Computed values

[HSE06 at r2SCAN's lattice] hexagonal La2O3 (P-3m1), vacancy–N complex (V_La–N_O), C1-symmetric defect at the 4-fold O site, q = +1: average distance between the defect N atom and 2 neighboring O atoms = 1.356 Å
[RPBE at r2SCAN's lattice] beta-Ga2O3 (C2/m), Mg on Ga's site next to N on O's site, charge +3, at a 6-fold site of Ga and a 3-fold site of O, C1 symmetry: average distance between the defect N atom and 2 neighboring O atoms = 1.361 Å